formula & space group & system & measured & functional & remark & result \\
\hline
Ba2GeO4 & I4/mmm & on the lattice of Ba2SnO4 & unstrained Ba2GeO4 (orthorhombic, Pnma): refractive index = 1.83 (at 589 nm, least principal value) & GGA-PBEsol & - & frequency of the lowest Γ-point optical mode (negative values denote imaginary frequencies) -175.4 1/cm; mean electronic dielectric constant ε_∞ 4.542; directionally averaged long-wavelength refractive index 2.131; optical birefringence (extraordinary minus ordinary) -0.086 \\
AlIn3P2AsSb & P1, #1 & -1% uniaxial strain along [010] & - & r²SCAN & without LO-TO splitting & highest phonon wavenumber at q = 0 (without LO–TO splitting) 406 1/cm \\
GeNi3Si2 & P4mm, #99 & - & - & mBEEF & - & cell volume per atom 12.4 Å³ per atom \\
4H-ZnS & P63mc & +0.8% uniaxial strain along [0001] & - & r²SCAN & - & energy difference ΔE with respect to the unstrained lattice 0.398 meV atom⁻¹; stress along the uniaxial loading direction (positive for tension) 1.006 GPa \\
HfZrSi2O8 & I-4m2, #119 & - & - & GGA-PBEsol & - & mean electronic dielectric constant ε_∞ 4.095; directionally averaged long-wavelength refractive index 2.024; optical birefringence (extraordinary minus ordinary) 0.057 \\
Al5P2As2Bi & R3m & - & - & GGA-PBEsol & - & frequency of the lowest Γ-point optical mode (negative values denote imaginary frequencies) 32.83 1/cm \\
MgNi2Al & P4/mmm & +1.5% uniaxial strain along [110] & - & r2SCAN+rVV10 & - & DOS within ~0.2 eV of E_F 0.535 states/eV per atom; mean Fermi velocity ⟨v_F⟩ 4.909 10⁵ m/s; energy difference ΔE with respect to the unstrained lattice 1.292 meV atom⁻¹; stress along the uniaxial loading direction (positive for tension) 2.571 GPa \\
K2Mg2Si2O7 & P-31m, #162 & at 4.5 GPa & - & HSE & without LO-TO splitting & highest phonon wavenumber at q = 0 (without LO–TO splitting) 971 1/cm \\